First-principles data

Q: What does r²SCAN give for FeIr5 (space group Cm)?
A: The elastic constant C46 is 23.7 GPa.

Task: estimate the r²SCAN result for Ta4Nb3V (space group P4/mmm).
Answer: elastic constant C11 258 GPa, elastic constant C12 149 GPa, elastic constant C13 136 GPa, elastic constant C33 267 GPa, elastic constant C44 47.7 GPa and elastic constant C66 50.4 GPa

Q: What does r²SCAN give for ScPt₅Al (space group P4/mmm, no. 123)?
A: The elastic constant C11 is 291 GPa, the elastic constant C12 is 165 GPa, the elastic constant C13 is 155 GPa, the elastic constant C33 is 255 GPa, the elastic constant C44 is 95.8 GPa and the elastic constant C66 is 121 GPa.

Task: estimate the r²SCAN result for CaMg₃Ga (space group P2₁/m, no. 11).
Answer: elastic constant C46 -1.6 GPa